DFT results

r²SCAN on r²SCAN+rVV10 geometries predicts that an O atom (bonded to H and C; donating an H bond to O) of intact adsorbed HCOOH on bare (010) β-Ga$_2$O$_3$ (adsorbed at a surface density of 0.73 × 10¹⁴ per cm²) (remark: the surface is metastable, as it has a lower form; at best metastable, as a reacted form is lower; a bond of the surface opens) has a ground-state Bader charge of O of -1.25 e, an O Bader charge (core-hole state, incl. hole charge) of -0.74 e and a Bader electron gain ΔN of the adsorbate in response to core ionization (overestimates the transferred charge) of 0.31.
r²SCAN on r²SCAN+rVV10 geometries gives an O atom (in HO2; bonded to H and O; donating an H bond to S) of reacted O3 (split into HO2 (with H from the slab, on S) and HOS (with SH from the slab, on Zn)) on zinc-blende ZnS(110) surface with one H$_2$S for every top-layer Zn, a third of them dissociated into SH and H (adsorbed at a surface density of 0.82 × 10¹⁴ per cm²) (remark: the surface is metastable, as it has a lower form; other products may be lower; less sure, as electrons probably drifted into a level that the hole pulls down) an O Bader charge (core-hole state, incl. hole charge) of -0.40 e and a Bader electron gain ΔN of the adsorbate in response to core ionization (overestimates the transferred charge) of 0.50.
r²SCAN on r²SCAN+rVV10 geometries gives an O atom (in CH3AlClO3; bonded to C and O; accepting an H bond from O) of the adsorbed product of the step O-AlMeCl* + O3 → O-AlCl(OOOMe)* (earlier: AlMe2Cl monomer binds at O-H and loses Me as CH4) on (0001)-oriented α-Al$_2$O$_3$ with its surface hydroxylated to 15.3 bridging OH per nm² (adsorbed at a surface density of 0.73 × 10¹⁴ per cm²) (remark: the product may have lower forms; less sure, as electrons probably drifted into a level that the hole pulls down) an O Bader charge (core-hole state, incl. hole charge) of -0.37 e and a Bader electron gain ΔN of the adsorbate in response to core ionization (overestimates the transferred charge) of 0.16.
r²SCAN on r²SCAN+rVV10 geometries gives an O atom (bonded to C; one of 2 alike) of intact adsorbed Mo(CO)6 on clean AlN(10$\bar{1}$0) (adsorbed at a surface density of 1.08 × 10¹⁴ per cm²) (remark: a bond of the surface opens) a ground-state Bader charge of O of -1.14 e, an O Bader charge (core-hole state, incl. hole charge) of -0.68 e, a Bader electron gain ΔN of the adsorbate in response to core ionization (overestimates the transferred charge) of 0.27 and a range (max − min) of O 1s shifts over like atoms in the initial-state approximation of 0.10 eV.
r²SCAN on r²SCAN+rVV10 geometries predicts that a surface O atom (bonded to 2 H and Ge; donating an H bond to Br, donating an H bond to O; level with the adsorbate-free surface's top heavy atom) beside reacted HBr (split into Br (with no bond to the surface) and H (on O)) on (2×1)-reconstructed Ge(100) surface with one Ge–OH and one Ge–H per dimer, all Ge–OH on the same side of the row (adsorbed at a surface density of 0.78 × 10¹⁴ per cm²) (remark: other products may be lower) has a ground-state Bader charge of O of -1.34 e and an O Bader charge (core-hole state, incl. hole charge) of -0.86 e.
DFT (r2SCAN) predicts that Al on Y's site next to interstitial O in cubic Y2O3 (Ia-3) (charge +2, on the Y site with 6 O at 2.25 to 2.33 Å, atom: O with 2 O at 1.46 to 1.47 Å and 1 Al at 1.93 Å, part of the defect) has a ground-state Bader charge of O of -0.29 e and a change in O Bader charge relative to the perfect crystal of 1.18 e.
r²SCAN on r²SCAN+rVV10 geometries gives an O atom (in C9H17N2O3Zr; bonded to H and O; accepting an H bond from O, donating an H bond to O) of the adsorbed product of the step O-Zr(C5H5)(NMe2)2* + O3 → O-Zr(C5H5)(NMe2)(NMeCH2-OOOH)* (earlier: ZrCp(NMe2)3 binds at O-H and loses NMe2 as HNMe2) on ZrO$_2$($\bar{1}$11) (monoclinic, hydroxylated, bridging OH at 4.5 nm⁻²) (adsorbed at a surface density of 0.75 × 10¹⁴ per cm²) (remark: the product may have lower forms) a ground-state Bader charge of O of -0.65 e.
r²SCAN on r²SCAN+rVV10 geometries predicts that a surface O atom (bonded to 3 Zn, and to Zn of the adsorbate; level with the adsorbate-free surface's top heavy atom) beside the adsorbed product of the step O-H* + ZnMe2 → O-ZnMe* + CH4 on hydroxylated wurtzite ZnO(0001), with 5.6 bridging OH per nm² (coverage 0.92 per nm²) (remark: the slab has an unscreened polarization field; the product may have lower forms) has a ground-state Bader charge of O of -1.25 e and an O Bader charge (core-hole state, incl. hole charge) of -0.80 e.
DFT (r2SCAN) predicts that a pair made of a La-for-Zr substitution and an Y-for-Hf substitution in HfO$_4$Zr (Pc) (ferroelectric orthorhombic phase with alternating (001) planes of Hf and Zr, q = 0) has a Bader partial charge q on one oxygen atom lying 4.1 Å from the defect center of -1.31 e, a Bader partial charge q on one oxygen atom lying 4.6 Å from the defect center of -0.75 e and a Bader partial charge q on one oxygen atom lying 6.9 Å from the defect center of -1.34 e.
r²SCAN on r²SCAN+rVV10 geometries gives an O atom (bonded to O and Hf of the surface; accepting an H bond from O) of adsorbed atomic O on HfO$_2$(001) (monoclinic, hydroxylated, bridging OH at 7.6 nm⁻²) (adsorbed at a surface density of 0.95 × 10¹⁴ per cm²) a ground-state Bader charge of O of -0.61 e.
DFT (r2SCAN) predicts that a pair made of an O-for-S substitution and a Se-for-S substitution in molybdenite (MoS$_2$) (P6$_3$/mmc) (2H polytype, at the measured lattice, charge 0, atom: O with 3 Mo at 2.06 to 2.07 Å, part of the defect) has a ground-state Bader charge of O of -1.04 e.
r²SCAN on r²SCAN+rVV10 geometries predicts that an O atom (bonded to C, and to 3 La of the surface) of intact adsorbed Mo(CO)6 on clean (0001) surface of hexagonal La$_2$O$_3$ (adsorbed at a surface density of 0.83 × 10¹⁴ per cm²) (remark: a bond of the surface opens; a little less sure, as it converged slowly) has an O Bader charge (core-hole state, incl. hole charge) of -0.80 e and a Bader electron gain ΔN of the adsorbate in response to core ionization (overestimates the transferred charge) of 0.26.
DFT (r2SCAN) gives a pair made of a N-for-O substitution and an interstitial H atom in tetragonal HfO$_4$Si (I4$_1$/amd) (defect charge of +2) a Bader partial charge q on one oxygen atom lying 2.7 Å from the defect center of -1.50 e, a Bader partial charge q on one oxygen atom lying 2.8 Å from the defect center of -1.49 e, a Bader partial charge q on one silicon atom lying 2.9 Å from the defect center of 3.19 e, a Bader partial charge q on one silicon atom lying 3.1 Å from the defect center of 3.17 e, a Bader partial charge q on one hafnium atom lying 3.1 Å from the defect center of 2.72 e and a Bader partial charge q on one oxygen atom lying 3.1 Å from the defect center of -1.49 e.
r²SCAN on r²SCAN+rVV10 geometries predicts that a surface O atom (bonded to H and Sn, and to In of the adsorbate; donating an H bond to O; 0.1 Å above the adsorbate-free surface's top heavy atom) beside the adsorbed product of the step O-H* + InMe3 → O-InMe2* + CH4 on hydroxylated rutile SnO2(110), with 4.7 terminal OH and 4.7 bridging OH per nm² (coverage 0.78 per nm²) (remark: the product may have lower forms) has a ground-state Bader charge of O of -1.29 e and an O Bader charge (core-hole state, incl. hole charge) of -0.82 e.
DFT (r2SCAN) predicts that O trapped at a vacancy of Si in TaSi2 (P6222) (O next to 1 Si) has a Bader charge on O of -1.49 e and an O Bader volume of 11.0 Å3.
DFT (r2SCAN) predicts that In on Sn's site next to a vacancy of O in alpha-SnO (P4/nmm) (charge +1) has a Bader partial charge q on one oxygen atom lying 2.1 Å from the defect center of -1.31 e, a Bader partial charge q on one oxygen atom lying 2.2 Å from the defect center of -1.31 e, a Bader partial charge q on one oxygen atom lying 2.9 Å from the defect center of -1.31 e, an average Bader charge of 2 Sn atoms 3.0 Å from the defect center of 1.25 e, a Bader partial charge q on one tin atom lying 3.1 Å from the defect center of 1.25 e and an average Bader charge of 2 O atoms 3.2 Å from the defect center of -1.31 e.
DFT (r2SCAN) predicts that an O atom (bonded to 3 Hf at 2.03 to 2.16 Å; 0.5 Å from the defect's centre; 3.7 Å into the monoclinic HfO2(010) from the electrode's outer plane) at an O vacancy (4.1 Å into the monoclinic HfO2(010) from the electrode's outer plane) in a stack of Pt(111)/m-HfO$_2$(010)/Pt(111) MIM stack (remark: one small model of the interface; atoms move off their sites; the defect has rebonded away from its first site) has a ground-state Bader charge of O of -1.33 e and an electron gain Δn at the core-hole site (bands within ~1 eV of E$_F$) of 0.00.
r²SCAN on r²SCAN+rVV10 geometries predicts that a surface O atom (bonded to 2 Ti, and to Si of the adsorbate; level with the adsorbate-free surface's top heavy atom; one of 2 alike) beside the adsorbed product of the step SiH3* → SiH2* + H* (earlier: SiH3(NiPr2) dissociates at its bond to NiPr2) on pristine anatase TiO$_2$(101) (adsorbed at a surface density of 0.86 × 10¹⁴ per cm²) (remark: the product may have lower forms) has a ground-state Bader charge of O of -1.44 e, an O Bader charge (core-hole state, incl. hole charge) of -0.87 e and a range (max − min) of O 1s shifts over like atoms in the initial-state approximation of 0.06 eV.
r²SCAN on r²SCAN+rVV10 geometries predicts that an O atom (in C11H10Co2O5; bonded to C; O-C 1.14 Å) of the adsorbed product of the step CCTBA → CO* + C11H10Co2O5* (CCTBA dissociates at its Co-C bond) on pristine cobalt (0001) substrate (adsorbed at a surface density of 1.19 × 10¹⁴ per cm²) (remark: the product may have lower forms; a charge-transfer final state, so the main line may lie higher) has an O Bader charge (core-hole state, incl. hole charge) of -0.72 e and a Bader electron gain ΔN of the adsorbate in response to core ionization (overestimates the transferred charge) of 0.95.
DFT (r2SCAN) predicts that O trapped at a vacancy of Si in MoSi2 (I4/mmm) (O next to 2 Si and 1 Mo) has a Bader charge on O of -1.52 e and an O Bader volume of 10.6 Å3.